Crystal	Space group	Functional	Result
PtAlNbO6	Pna21	r²SCAN	computed minimum direct energy gap 2.14 eV
CoGe2	Fm-3m	r²SCAN	total magnetic moment per atom 0.0 Bohr magnetons per atom
Ni15S32	C2/m	r²SCAN	maximum local magnetic moment 1.24 Bohr magnetons; saturation magnetization 0.03 T; magnitude of the spin polarization at the Fermi level 1 %; energy by which FM order is favored over the best competing order -83 meV per magnetic atom
KHf10Ta20Te10	I4/m	r²SCAN	compression modulus 33 GPa